{"compound": "SrMgAu2Sn", "space_group": "I-4m2", "method": "r²SCAN", "Vzz(Sr) [×10²¹ V/m²]": 4.51, "ηQ(Sr)": 0.00, "abs(CQ) for Sr [MHz]": 33.3, "highest nuclear quadrupole resonance frequency of strontium [MHz]": 5.55, "Vzz(Mg) [×10²¹ V/m²]": 0.44, "ηQ(Mg)": 0.00}
{"compound": "Hf2IrAl3", "space_group": "P63/mmc", "method": "r²SCAN", "modulus of the Hf atomic spin moment with SO coupling [μB]": 0.25, "net spin moment μS from a spin-orbit calculation [μB per formula unit]": 0.95}